{"compound": "MnIn", "space_group": "P6/mmm", "system": "+2% uniaxial strain along [11-20]", "method": "DFT (LDA)", "calculated E_g [eV]": 0.00}
{"compound": "tetraarsenic triselenide", "space_group": "R-3m", "method": "DFT (LDA)", "remark": "doubtful: it relaxed to a cell whose proportions differ from the given one's by over 8%", "isotropic shear modulus μ (Hill approximation) [GPa]": 37.76, "isotropic Young's modulus in the Voigt–Reuss–Hill (VRH) scheme [GPa]": 93.96, "elastic stiffness coefficient c11 [GPa]": 130.9, "elastic stiffness coefficient c12 [GPa]": 43.99, "elastic stiffness coefficient c13 [GPa]": 40.18, "elastic stiffness coefficient c33 [GPa]": 68.86}
{"compound": "Al4P3Sb", "space_group": "Amm2", "system": "ε = +2% along [100], all other strain components zero", "method": "B1WC", "calculated E_g [eV]": 1.33}
{"compound": "F3Na3O3Te", "space_group": "R3", "method": "DFT (LDA)", "remark": "doubtful: it includes the strain energy of another functional's geometry", "E_form [eV/atom]": -2.18}